Crystal	Symmetry	Case	experiment	Method	Computed band gap [eV]
bcc Na	-	-0.75% equibiaxial strain in (111)	unstrained Na (bcc, Im-3m): band gap 0 eV (a metal, no gap)	HSE06	0.0
SnSe2	R-3m	-	SnSe2 (P-3m1): band gap 1.02 eV	r²SCAN+D3(BJ)	0.6
PbSnSeTe	P21/m, monoclinic	-	-	HSE06	0.5
BaO	P42/mnm, tetragonal	-	BaO (Fm-3m): band gap 4.2 eV (single crystal)	PBEsol	1.5